Ba-Ca-Mg-Sn compound BaCaMg<sub>2</sub>Sn<sub>2</sub> in P-3m1, No. 164 / r2SCAN / ρλ product along the least favorable axis 84.9 ×10⁻¹⁶ Ω m²
strontium palladium platinum germanide SrPdPt<sub>2</sub>Ge<sub>2</sub> in P-3m1, No. 164 / r2SCAN / ρλ product along the least favorable axis 70.0 ×10⁻¹⁶ Ω m²
strontium rhodium oxide SrRhO<sub>2</sub> in Cmcm, No. 63 / r2SCAN / ρλ product along the least favorable axis 517 ×10⁻¹⁶ Ω m² / transport spin polarization -3 %
Ti3Co4Ge4 in Immm / r2SCAN / ρλ product along the least favorable axis 120 ×10⁻¹⁶ Ω m²
Y5ScS6 in C2/m / r2SCAN / ρλ product along the least favorable axis 11.5 ×10⁻¹⁶ Ω m²
Ca-Ru-Al compound CaRuAl<sub>4</sub> in Pmma, No. 51 / r2SCAN / ρλ product along the least favorable axis 42.2 ×10⁻¹⁶ Ω m²
Hf3Zr in P63/mmc / r2SCAN / ρλ product along the least favorable axis 16.6 ×10⁻¹⁶ Ω m²
strontium gallium tin selenide Sr<sub>2</sub>GaSnSe<sub>5</sub> in Cmc2<sub>1</sub>, No. 36 / r²SCAN+rVV10 / ρλ product along the least favorable axis 87.5 ×10⁻¹⁶ Ω m²
Ru5CuAl6 in Immm / r2SCAN / ρλ product along the least favorable axis 24.4 ×10⁻¹⁶ Ω m²
TiPd4In3 in P4/mmm / r2SCAN / ρλ product along the least favorable axis 15.3 ×10⁻¹⁶ Ω m²
ScAuGe in P-62m / r2SCAN / ρλ product along the least favorable axis 158 ×10⁻¹⁶ Ω m²
Ru-Ir-Cu compound RuIr<sub>6</sub>Cu in P4/mmm, No. 123 / r2SCAN / ρλ product along the least favorable axis 9.66 ×10⁻¹⁶ Ω m²
Hf2Cu2Zn in P4/mbm / r2SCAN / ρλ product along the least favorable axis 30.7 ×10⁻¹⁶ Ω m²
TaVMo in P4/nmm / r2SCAN / ρλ product along the least favorable axis 13.8 ×10⁻¹⁶ Ω m²
YScRh4Ga2 in P4/mmm / r2SCAN / ρλ product along the least favorable axis 51.9 ×10⁻¹⁶ Ω m²
Ba-Zn-In compound Ba<sub>2</sub>Zn<sub>3</sub>In<sub>5</sub> in Ibam, No. 72 / r2SCAN / ρλ product along the least favorable axis 22.5 ×10⁻¹⁶ Ω m²
Ti2MnFe3 in R-3m / r2SCAN / ρλ product along the least favorable axis 20.2 ×10⁻¹⁶ Ω m² / transport spin polarization 20 %
Ca-Ir-Cu compound Ca<sub>3</sub>IrCu in Pmmn, No. 59 / r2SCAN / ρλ product along the least favorable axis 42.6 ×10⁻¹⁶ Ω m²
La-Pd-Zn compound La<sub>2</sub>Pd<sub>6</sub>Zn in P-3m1, No. 164 / r2SCAN / ρλ product along the least favorable axis 33.1 ×10⁻¹⁶ Ω m²
Sr-Pd-Cu-In compound SrPd<sub>4</sub>CuIn<sub>2</sub> in R-3m, No. 166 / r2SCAN / ρλ product along the least favorable axis 23.7 ×10⁻¹⁶ Ω m²
Sr8Fe3N8 in C2/m / r2SCAN / ρλ product along the least favorable axis 205 ×10⁻¹⁶ Ω m²
Au-Sn-Bi compound Au<sub>3</sub>SnBi<sub>2</sub> in Cmcm, No. 63 / r²SCAN+rVV10 / ρλ product along the least favorable axis 14.9 ×10⁻¹⁶ Ω m²
Ti-V-W compound TiVW in P4/nmm, No. 129 / r2SCAN / ρλ product along the least favorable axis 33.9 ×10⁻¹⁶ Ω m²
Zr-Pd-Zn compound Zr<sub>2</sub>PdZn<sub>3</sub> in Fmmm, No. 69 / r2SCAN / ρλ product along the least favorable axis 34.7 ×10⁻¹⁶ Ω m²